Formula; System; Functional; Remark; EB(Ga 2p3/2) − EB(substrate Ga 2p3/2) [eV]
a-InGaZnO4 (6.9 OH/nm²); "surface Ga atom (bonded to 4 O, and to N of the adsorbate; 1.0 Å below the adsorbate-free surface's top heavy atom) beside the adsorbed product of the step O-Zr(NMe2)3* + H2O → O-Zr(NMe2)2(OH)* + HNMe2 (earlier: Zr(NMe2)4 binds at O-H and loses NMe2 as HNMe2), coverage 0.86 per nm²"; HSE06 ΔSCF on r2SCAN+rVV10 geometries; "its lab check passed, but had no case like this; one small patch, and a learned potential made the glass; the surface is metastable, as it has a lower form; the product may have lower forms"; 0.09